DFT results

Formula, System, Method, Remark, "E_coads (both molecules before reaction, negative when bound) [eV]"
a-SiO2 with 4.1 Si-CH3 groups/nm², "etch step (*O)3Si(CH3) + HF(g) + HF(g) → (*O)3SiF + CH4(g) + HF(g) (HF replacing CH3, with a second HF as the proton's relay), initial d(Si-O) = 1.61, 1.64, 1.66 Å and d(Si-C) = 1.84 Å at the reacting Si, 1.84 Å bond broken, cell area 1.45 nm²", r2SCAN+rVV10, not checked against measurements; one patch of a glass that a learned potential made; one site of one small amorphous model, -0.99